DFT results

When ordered Na0.8Li0.2Br (space group I4/mmm, #139) is calculated with RPBE+D3, the calculated smallest direct gap is 4.350 eV.
We ran HSE06@PBE on CdLu2Se4 (space group Fd-3m, #227) (ε_biax = +1% in the (110) plane) and found that its calculated smallest direct gap is 1.417 eV.